PET-OMat-S (machine-learned potential) predicts that Ba7Sb3N2 [I4/mmm] (at 1.5 GPa) has a volume of 34.9 A^3/atom.

HSE06 predicts that LaTlSeTe [P-6m2] has a formation enthalpy of -1.47 eV per atom.

HSE06+D3 predicts that H$_6$SeSBr$_2$ [R3m, rhombohedral] (biaxially strained by +1% in the (0001) plane, cell otherwise fixed) has a calculated energy band gap of 5.43 eV.

PET-OMat-S (machine-learned potential) predicts that Bi$_2$CN$_2$O$_2$ [P$\bar{3}$m1, trigonal] (biaxially strained by +2.4% in the (10$\bar{1}$0) plane, cell otherwise fixed) has a strain energy E$_s$ of 11.72 meV atom⁻¹ and a direction-averaged in-plane stress σ$_{ip}$ (positive for tension) of 4.624 GPa.

PBEsol+DMFT gives CuSO$_4$ [I$\bar{4}$, tetragonal] a maximum dynamically screened moment of a d shell in the paramagnetic state of 0.954 Bohr magnetons and a maximum instantaneous local moment of a d shell of 0.982 Bohr magnetons.

HSE06 predicts that FeMn3Pd3 [P1] has an electronic density of states near the Fermi level (within about 0.4 eV) of 0.404 states/eV per atom and a highest spin magnetic moment among all atomic sites of 4.316 Bohr magnetons.

LDA gives Li$_3$Sn [Fm$\bar{3}$m, cubic] a bulk modulus B$_0$ of 34 GPa.

PET-OMAD-S (machine-learned potential) predicts that Ga$_2$Al$_4$N$_3$P$_3$ [Cm, monoclinic] ((100)-plane biaxial strain: -2%) has a volume of 14.6 A^3/atom.

PET-MAD-S 1.6+D3(BJ) (machine-learned potential) predicts that Sc$_5$C$_3$N [P6$_3$mc, hexagonal] has a bulk modulus B$_0$ of 119 GPa.

PET-OMat-S (machine-learned potential) gives Sc3Fe2Ru6Ni [R-3m] a G$_{Hill}$ of 41.44 GPa, an isotropic Young's modulus in the Voigt–Reuss–Hill (VRH) scheme of 115.2 GPa, an elastic stiffness c11 of 238.8 GPa, an elastic stiffness c12 of 167.7 GPa, an elastic stiffness c13 of 122.8 GPa and an elastic stiffness c33 of 261.0 GPa.

PET-OMat-S (machine-learned potential) gives Ni$_6$Ge$_2$Si [P$\bar{6}$2m, hexagonal] a formation enthalpy of -0.39 eV per atom.

PBEsol predicts that Nb$_4$MoGa [P4/mcc, tetragonal] has a volume of 17.3 A^3/atom.

HSE12s gives Hf$_2$ZrSiS$_8$ [P$\bar{4}$2m, tetragonal] a R(589 nm) of 30.62 %, a refractive index at 589 nm of 3.395, a k at 589 nm of 0.508, a refractive index at 193 nm of 2.059 and a k at 193 nm of 2.244.

MS0 predicts that Pd$_3$Te$_8$ [R$\bar{3}$, rhombohedral] (pressurized to 2 GPa) has an electronic density of states near the Fermi level (within about 0.4 eV) of 0.466 states/eV per atom.

PBEsol predicts that ZrTa$_3$ [Fm$\bar{3}$m, cubic] (lattice fixed to that of TiTa$_3$) has an electronic density of states near the Fermi level (within about 0.2 eV) of 1.449 states/eV per atom, a mean Fermi velocity ⟨v$_F$⟩ of 5.072 10⁵ m/s, a G$_{Hill}$ of 57.15 GPa, an isotropic Young's modulus in the Voigt–Reuss–Hill (VRH) scheme of 157.8 GPa, an elastic stiffness c11 of 287.2 GPa and an elastic stiffness c12 of 186.5 GPa.

OFR2 predicts that Ba$_2$SrY$_3$Ag$_3$Sn$_3$ [Imm2, orthorhombic] (remark: doubtful: it includes the strain energy of another functional's geometry) has a formation enthalpy of -0.45 eV per atom.